Computed values

Al2Te3 (space group Cc); PBEsol, with HSE06's band energies; acoustic phonons' share of the holes' resistance, to the nearest 5%: 10 %; momentum relaxation time of holes: 17 fs; hole mobility from full matrix elements, along the best axis: 80 cm²/(V s); size of the Seebeck coefficient with 10¹⁸ holes per cm³, by that model: 440 μV/K; holes' density-of-states mass on HSE06's bands: 0.88 mₑ; weighted hole mobility, the mobility times the density-of-states mass to the power 3/2: 37 cm²/(V s)
Na2Cu5Si4O14 (space group P-1); Boltzmann equation in r2SCAN+U (remark: without scattering by spins); ratio of the lattice thermal conductivity in r2SCAN+U at 300 K in the best direction to that in the worst: 3.9; lattice thermal conductivity in r2SCAN+U at 300 K in the worst direction: 1.87 W/(m K); mean lattice thermal conductivity at 300 K by the Boltzmann equation in r2SCAN+U: 5.30 W/(m K)